First-principles data

At the MS1 level, Zr substituting for Pt in L12 CrPt3 [Pm-3m] (1 in 24) (remark: doubtful) shows a net magnetic moment of the simulation cell (spin only) of 24.08 μB.

At the GGA-PBEsol level, the (110) surface plane of ZrIrCoZn [F4̄3m, cubic] (6.5 Å thick layer) shows a DOS near EF (about ±0.2 eV) of 0.786 states/eV per atom.

At the HSE level, ordered InP₀.₂As₀.₈ [Imm2, orthorhombic] shows an average volume per atom of 27.8 Å³/atom.

According to r²SCAN, Ba3Zr2O7 [I4/mmm] has a conduction-band effective mass of 0.55 m_0.

At the r²SCAN level, Sn(S) in stannite Cu₂ZnGeS₄ [I4̄2m, tetragonal] (dopant: Sn, 25%) shows a unit cell dimension a of 5.357 angstrom, a c-axis lattice parameter of 11.36 angstrom, a mean distance between the dopant and its 4 nearest neighbours of 2.598 angstrom and a volumetric strain based on volume per atom of 9.257 %.

According to HSE, the (100) surface plane of Mo₈Cr [I4/mmm, tetragonal] (9.3 Å thick layer) has a calculated energy band gap of 0.00 eV.

At the GGA-PBEsol level, Sb substituting for Ir in L10 VIr [P4/mmm] (1 in 16) shows a DOS near EF (about ±0.4 eV) of 0.958 states/eV per atom.

According to GGA-PBEsol, the (11-20) surface of Hf2ZrN2 [R3m] (9.6 Å film) has a vacuum work function of 3.41 eV.